Simulation summary

Compound; System; Method; Remark; Relative formation energy ΔEf (stoichiometric interface as zero, O2 reservoir at 0 K, uncorrected) [eV per O added]
polar Pca2_1 Hf0.5Zr0.5O2(001) slab between the N faces of two TiN(111) electrodes shorted together; 8 cation planes thick, ordered alloy, rock-salt TiN strained to fit the film, abrupt single-domain model, polarization counted from cubic fluorite, with 1/2 O added for each outermost cation at its top interface, polarized away from the top interface; RPBE on r2SCAN+rVV10 geometries; "not checked against measurements; an electrode reconstructed; an electrode reconstructed in the reference capacitor; includes any change in the interface's reconstruction"; -3.33
a shorted capacitor of polar (Pca21) ZrO2 (001) between Mo(110) electrodes; 8 cation planes thick, bcc Mo strained to fit the film, abrupt single-domain model, polarization counted from cubic fluorite, with 1 O added for each outermost cation at its top interface, polarized toward the top interface; RPBE on r2SCAN+rVV10 geometries; "not checked against measurements; an energy is sensitive to the k-mesh; includes any change in the interface's reconstruction"; -3.38